Computed values

With transition-state theory on ωB97M-V//r2SCAN+rVV10, we obtain for 1-octanethiol adsorbed on methylated amorphous SiO2 (a model of SiOCH), with 2.8 Si-CH3 and 1.4 OH per nm² (2.90 nm² cell, gas at 10 Pa) (remark: not checked against measurements; one patch of a glass that a learned potential made; the slab may have a lower form) a log10(equilibrium coverage) of the molecularly adsorbed species at 250 °C, as a fraction of sites and with reactions neglected of -6.7.